Computed values

r2SCAN run on 1.5×10²¹ cm⁻³ Sb-doped Si₃Ge (P-4m2 host, Si-site dopant fraction 4.17%), ordered alloy, periodic array of neutral dopants, site beside 2 Si and 2 Ge, at the undoped r2SCAN lattice, site symmetry mm2 (remark: not checked against measurements; another form is close in energy, and other methods may prefer it) finished: average distance from Sb to its nearest neighbors = 2.588 angstrom, shortest bond length around Sb = 2.566 angstrom, largest first-shell Sb–neighbor separation = 2.610 angstrom, Sb offset from the regular lattice position = 0.01 angstrom, mean bond distance between the atom to be replaced and its first neighbours in the perfect host crystal = 2.379 angstrom
r2SCAN run on ZnO (P63mc) with Sb on 1.39% of the Zn sites (5.9×10²⁰ cm⁻³), periodic array of neutral dopants, at the undoped r2SCAN lattice, site symmetry 3m (remark: not checked against measurements; another form is close in energy, and other methods may prefer it) finished: average distance from Sb to its nearest neighbors = 2.127 angstrom, shortest bond length around Sb = 2.091 angstrom, largest first-shell Sb–neighbor separation = 2.233 angstrom, Sb offset from the regular lattice position = 0.10 angstrom, mean bond distance between the atom to be replaced and its first neighbours in the perfect host crystal = 1.973 angstrom, mean lattice strain Δa/a on cell relaxation = 0.266 %
r2SCAN run on crystalline germanium (Fd-3m) with 3.4×10²⁰ cm⁻³ of antimony impurities occupying 0.781% of the lattice sites, periodic impurity array (q = 0), undoped r2SCAN latt. params., site sym. -43m (remark: not checked against measurements) finished: average distance from Sb to its nearest neighbors = 2.631 angstrom, Sb offset from the regular lattice position = 0.00 angstrom, mean bond distance between the atom to be replaced and its first neighbours in the perfect host crystal = 2.458 angstrom
r2SCAN run on zinc-blende SiC (3C, F-43m) containing 7.6×10²⁰ Sb atoms/cm³ in place of 1.56% of the Si atoms, periodic impurity array (q = 0), undoped r2SCAN latt. params., site sym. -43m (remark: not checked against measurements) finished: average distance from Sb to its nearest neighbors = 2.060 angstrom, Sb offset from the regular lattice position = 0.00 angstrom, mean bond distance between the atom to be replaced and its first neighbours in the perfect host crystal = 1.887 angstrom